Simulation summary

tetragonal Al4Ru2Ti3Sc3 (I4/mmm) / DFT-HSE06 / calculated band gap: 0.00 eV